Simulation summary

Calculations on CuSnTeSe [R3m, #160] with PET-OMat-S (machine-learned potential) yield a volume of 24 A^3/atom.

Calculations on Zr3SiO8 [P-43m] (+2.4% uniaxial strain along [110]) with r2SCAN yield an E_strain of 4.701 meV per atom and a uniaxial stress (+ tensile, − compressive) of 5.887 GPa.